Computed values

We ran r2SCAN on ZrSiO4 in F-43m (-1% biaxial strain parallel to (110)) and found that its lowest optical phonon at the zone centre (negative if imaginary) is -44.11 cm⁻¹.

When InGaSb2 in P3m1 is calculated with SevenNet-l3i5 (machine-learned potential), the lowest optical phonon at the zone centre (negative if imaginary) is 35.51 cm⁻¹.

We ran GFN1-xTB (tight binding) on cubic BN (-1.5% [111] uniaxial strain) and found that its lowest optical phonon at the zone centre (negative if imaginary) is 1009 cm⁻¹.

We ran PBE on TiO2-II in Pbcn (+1.6% uniaxial strain along [001], other dimensions held) and found that its lowest optical phonon at the zone centre (negative if imaginary) is 116.6 cm⁻¹.